{"formula": "α-cristobalite SiO2(101) with 4.9 single silanols per nm²", "case": "band of the symmetric N-C stretch of CH3 bonded to N (3 modes per cell) at the reacting site before the step O-Mo(NMe2)3* → O-MoH(NMe2)2* + MeN=CH2 (earlier: Mo(NMe2)4 binds at O-H and loses NMe2 as HNMe2), 1.6 nm² cell", "xc": "r2SCAN+rVV10", "remark": "not checked against measurements", "infrared intensity (per cell, field normal to the surface) [km/mol]": 20}
{"formula": "amorphous In-Ga-Zn oxide (In:Ga:Zn = 1:4:1)", "case": "Zn atom (bonded to 4 O; to 5 O without the defect; 2.50 Å from the defect) at an O vacancy (charge 0; the missing O was bonded to 1 In, 1 Ga and 1 Zn; nearest metals Ga at 1.5 Å, In at 1.8 Å, Zn at 2.5 Å, Ga at 3.3 Å and Ga at 3.5 Å)", "xc": "r2SCAN", "remark": "not checked against measurements; a learned potential made the glass; with the core hole its sign may differ", "initial-state Zn 1s binding-energy shift (relative to its element's mean in the defect-free film) [eV]": 0.30, "initial-state Zn 1s binding-energy shift (relative to the same atom without the defect) [eV]": 0.23}
{"formula": "bare iridium (111) substrate", "case": "band of the antisymmetric C-H stretch of CH3 bonded to C (2 modes per cell) at the reacting site after the step Ru(EtCp)2 → C14H17Ru* + H* (Ru(EtCp)2 dissociates at a C-H bond of an ethyl's CH3), simulation cell of 1.0 nm²", "xc": "PBEsol", "remark": "such values missed their lab check in r2SCAN+rVV10; the product may have lower forms", "harmonic wavenumber (intensity-weighted mean) [cm-1]": 3010}
{"formula": "(0001)-oriented wurtzite Al0.67Sc0.33N between shorted (111)-oriented rhodium electrodes", "case": "8 cation planes thick, ordered alloy with zigzag chains of the rarer cation, fcc Rh strained to fit the film, abrupt single-domain model, polarized from bottom to top, with one N moved from the film's outermost layer into the electrode at the bottom interface, one per 83 Å², neutral cell", "xc": "LDA on r2SCAN+rVV10 geometries", "remark": "not checked against measurements", "energy to move that N into the electrode [eV]": 2.18}
{"formula": "gaseous Al(acac)3", "case": "name: tris(acetylacetonato)aluminium", "xc": "binary-encounter-Bethe (BEB) theory on G0W0 levels//ωB97X-D3(BJ)", "remark": "not checked against measurements", "electron-impact ionization rate coefficient (Maxwellian electrons, kT = 2 eV) [m³/s]": 1.5e-15, "electron-impact ionization rate coefficient (Maxwellian electrons, kT = 3 eV) [m³/s]": 1.1e-14, "electron-impact ionization rate coefficient (Maxwellian electrons, kT = 5 eV) [m³/s]": 6.7e-14, "electron-impact ionization rate coefficient (Maxwellian electrons, kT = 10 eV) [m³/s]": 3.5e-13}
{"formula": "wurtzite AlN", "sg": "P63mc", "case": "Sb on N's site, charge +2, spin 1, about Cs symmetry, nucleus: Al with 4 N at 1.87 to 2.04 Å, 1 Sb at 2.56 Å and 3 Al at 2.57 to 2.58 Å, 2.56 Å from the atom with the most spin", "xc": "HSE06", "remark": "the isotropic part lacks core polarization", "isotropic ²⁷Al hyperfine coupling a [MHz]": -19.3, "axial ²⁷Al hyperfine coupling b (A∥ = a + 2b) [MHz]": 2.81}
{"formula": "AlGaSb2", "sg": "P-4m2, #115", "case": "point defect Mn(Al), ordered alloy, chemical potentials referenced to the elemental phases", "xc": "HSE06", "remark": "a hybrid suits this metal reservoir poorly; not checked against measurements", "formation energy with Fermi level in mid gap [eV]": 0.06, "most stable charge with Fermi level in mid gap [e]": -1, "formation energy with Fermi level at valence band top (charge 0) [eV]": 0.47, "formation energy with Fermi level at valence band top (charge -1) [eV]": 0.61}
{"formula": "isolated Mn adatom at the A-type step (square microfacet) of Zn(0001)", "xc": "r2SCAN+rVV10", "remark": "the adatom is metastable, as it's lower once it enters or rearranges the surface", "distance to the nearest Zn atom (at the step's foot) [Å]": 2.62, "Bader charge (at the step's foot) [e]": 0.49, "magnitude of its Hirshfeld spin moment (at the step's foot) [μB]": 4.58}
{"formula": "Ge dangling bond with mixed back-bonding (two Si, one Ge) near SiO2-covered relaxed Si0.25Ge0.75(001)", "case": "0.9 Å into the Si0.25Ge0.75 from interface 1, total charge 0, reaction: among the atoms of Ge• + HCl, a step that breaks Cl-H and forms Ge-H and Si-Cl", "xc": "r2SCAN", "remark": "one path at one site in one model; a more direct path may be much lower; only one step of a longer route, starting from an intermediate; only H's modes are counted; not checked against measurements", "zero-point correction to the forward barrier (with hydrogen) [eV]": -0.090, "zero-point correction to the forward barrier (with deuterium) [eV]": -0.064, "zero-point correction to the reverse barrier (with hydrogen) [eV]": -0.077, "zero-point correction to the reverse barrier (with deuterium) [eV]": -0.055, "zero-point correction to the reaction energy (with hydrogen) [eV]": -0.013, "zero-point correction to the reaction energy (with deuterium) [eV]": -0.009}
{"formula": "diamond cubic Si", "sg": "Fd-3m", "case": "Sn on Si's site next to interstitial Cu, net spin 0 μB at charge +1 and 1 μB at charge 0", "xc": "DD-r2SCAN", "remark": "such values missed their lab check", "vertical emission energy if radiative (electron capture at charge +1) [eV]": 0.15, "vertical photoionization energy (electron release from charge 0) [eV]": 0.17, "vertical emission energy if radiative (hole capture at charge 0) [eV]": 0.98, "vertical photoionization energy (hole release from charge +1) [eV]": 1.00}
{"formula": "Ga2O3 in the amorphous state", "case": "O atom (bonded to 3 Ga; 2.98 Å from the defect) at an O vacancy holding one H (charge -1; as H on metal; the missing O was bonded to 3 Ga; nearest metals Ga at 1.4 Å, Ga at 1.7 Å, Ga at 2.1 Å, Ga at 3.1 Å and Ga at 3.5 Å)", "xc": "r2SCAN", "remark": "such values missed their lab check; a learned potential made the glass; metals trap two of the electrons", "quadrupole coupling C_Q of ¹⁷O [MHz]": 5.11, "field-gradient asymmetry η": 0.64}
{"formula": "HfO2/SiO2 on strained Si0.75Ge0.25(001) with the in-plane lattice constant of Si", "case": "O atom (bonded to 2 Si at 1.61 to 1.64 Å with an angle of 132°; 4.2 Å from the defect's centre; 0.8 Å into the amorphous SiO2 from the Si0.75Ge0.25/SiO2 interface at the channel's upper face) at a Si vacancy with added 2 H (charge -1; spin moment 1 μB; 2.5 Å into the Si0.75Ge0.25 from the Si0.75Ge0.25/SiO2 interface at the channel's upper face) in a stack", "xc": "r2SCAN ΔSCF on HSE06 geometries", "remark": "atoms' shifts narrowly missed their lab check; one small model of the interface; the alloy is an ordered stand-in; the mean of any spin-split line", "core-level O 1s binding-energy shift (relative to the same atom without the defect) [eV]": -0.13}
{"formula": "H-covered (000-1) surface of GaN", "case": "reaction GeH4(g) + H* → GeH3* + H2(g) (exchange with a surface group; the molecule's Ge atom gives one of its own H atoms to the leaving group, and takes the surface's) at a surface N atom, 75% H coverage of the top-layer atoms, lateral cell area 1.05 nm²", "xc": "ωB97M-V//r2SCAN+rVV10", "remark": "not checked against measurements; a lower path may exist", "activation barrier (from an intermediate) [eV]": 3.37, "transition-state energy (relative to the separated reactants) [eV]": 2.78, "reverse barrier (from the adsorbed products) [eV]": 2.76}
{"formula": "the reaction (Cp)* + O* → cyclo[CCHCHCHCH]* + OH* on Pt(111)", "xc": "harmonic transition-state theory on r2SCAN+rVV10//rev-vdW-DF2", "remark": "the same calculation in rev-vdW-DF2 missed its lab check on barriers", "log10 of the forward rate constant in s⁻¹ (200 °C, per site at unit coverages)": -4.5, "log10 of the forward rate constant in s⁻¹ (300 °C, per site at unit coverages)": -1.4, "log10 of the forward rate constant in s⁻¹ (400 °C, per site at unit coverages)": 0.8, "log10 of the backward rate constant in s⁻¹ (300 °C, per site at unit coverages)": 5.0}
{"formula": "HfO2 (amorphous, 6.7 surface F per nm²)", "case": "surface Hf atom (bonded to 5 O and F, and to F of the adsorbate; 3.2 Å below the adsorbate-free surface's top heavy atom) beside reacted HF (split into F (on Hf) and H (on O)), areal coverage of 0.84 per square nanometer", "xc": "r2SCAN ΔSCF on r2SCAN+rVV10 geometries", "remark": "its lab check passed, but had no case like this; one small patch, and a learned potential made the glass; the surface is metastable, as it has a lower form; other products may be lower; less sure for a transition metal in a compound", "core-level Hf 4f7/2 binding-energy shift (relative to the substrate's own line) [eV]": 0.51, "initial-state part of the Hf 4f7/2 shift (relative to the substrate's own line) [eV]": 0.23, "final-state (screening) part of the Hf 4f7/2 shift (relative to the substrate's own line) [eV]": 0.28}
{"formula": "amorphous mixed oxide of indium, gallium and zinc in the atomic proportions 2:3:1", "case": "In atom (bonded to 5 O; 2.66 Å from the defect) at interstitial H (charge +1; as a hydroxyl; nearest metals Ga at 2.5 Å, In at 2.7 Å, In at 2.9 Å, Zn at 3.1 Å and Ga at 3.1 Å)", "xc": "r2SCAN", "remark": "such values missed their lab check, which had only other elements; a learned potential made the glass; the sign means little, as η is near 1", "quadrupole coupling C_Q of ¹¹⁵In [MHz]": -172, "field-gradient asymmetry η": 0.91}